Calculated properties

Within r2SCAN, WSi2 in I4/mmm (C11b structure, in biaxial tension in (001), equal strains in the plane, free along its normal) is found to have a mean in-plane true stress (at 0.8% biaxial strain) of 4.16 GPa, a mean in-plane true stress (at 2% biaxial strain) of 9.91 GPa, a mean in-plane true stress (at 4% biaxial strain) of 18.1 GPa, a mean in-plane true stress (at 6% biaxial strain) of 24.8 GPa, a mean in-plane true stress (at 8% biaxial strain) of 29.9 GPa and a mean in-plane true stress (at 10% biaxial strain) of 33.8 GPa. Within transition-state theory on optB88-vdW//r²SCAN+rVV10, the reaction [C5H7O2]* + HfCpCl3 → Cl* + [C5H7O2]Hf(C5H5)Cl2 (HfCpCl3 = trichloro(cyclopentadienyl)hafnium) at a full inhibitor layer of acetylacetone (enol) (bound by Hacac + NH2* → C5H7O2* + NH3; 3.4 per nm²), less one molecule per cell, on NH2/NH-terminated amorphous Si3N4 (4.3 NH2/nm², 4.3 NH/nm²) (1.16 nm² cell, gas at 10 Pa) (remark: not checked against measurements; its edge-sharing tetrahedra may be unusually reactive; one patch of a glass that a learned potential made; the slab has a lower form; with estimated vibrations) is found to have a log10 of the rate constant of the reaction from the adsorbed state in s⁻¹ (250 °C) of -9.2.